PBEsol ΔSCF on r2SCAN+rVV10 geometries gives an O atom (in C8H10O2Ru; bonded to C, and to Mo of the surface) of reacted tricarbonyl(2,3-dimethylbutadiene)ruthenium (split into C8H10O2Ru (on Mo) and CO (on Mo)) on clean (110) surface of molybdenum (coverage 0.89 per nm²) (remark: its lab check passed, but had no case like this; other products may be lower) a binding energy of the O 1s photoemission line (zero at the Fermi level, calibrated using one measured line) of 530.91 eV.

PBEsol ΔSCF on r2SCAN+rVV10 geometries gives a surface O atom (bonded to 2 Hf, and to Hf of the adsorbate; 0.6 Å below the adsorbate-free surface's top heavy atom) beside the adsorbed product of the step (O)2Hf(NMe2)2* + H2O → (O)2Hf(NMe2)(OH)* + HNMe2 (earlier: Hf(NMe2)4 binds at O-H and loses NMe2 as HNMe2, then the grafted group loses NMe2 as HNMe2 to another O-H) on hydroxylated monoclinic HfO2(-111) surface (2.3 terminal OH/nm², 2.3 bridging OH/nm²) (coverage 0.76 per nm²) (remark: its lab check passed, but had no case like this; the product may have lower forms) an EB(O 1s) (adsorbate-free surface E_vac = 0, calibrated to one experimental line) of 535.45 eV and an O 1s relative binding energy (substrate line set to zero) of 0.10 eV.

r2SCAN ΔSCF on r2SCAN+rVV10 geometries gives the fluorinated rutile SnO2(110) surface (4.7 terminal F/nm², 4.7 bridging F/nm²) (remark: its lab check passed, but had no case like this) a vacuum-referenced O 1s XPS binding energy of the interior component at a depth of roughly 7 Å (calibrated to a single measured peak) of 538.65 eV.

PBEsol ΔSCF on r2SCAN+rVV10 geometries gives a surface O atom (bonded to H and Si, and to Ti of the adsorbate; 0.1 Å above the adsorbate-free surface's top heavy atom; one of 2 alike) beside intact adsorbed TiF4 on SiO2(101) (α-cristobalite, single SiOH: 4.9 nm⁻²) (coverage 0.61 per nm²) (remark: its lab check passed, but had no case like this) an EB(O 1s) (adsorbate-free surface E_vac = 0, calibrated to one experimental line) of 539.39 eV and an O 1s relative binding energy (substrate line set to zero) of 1.45 eV.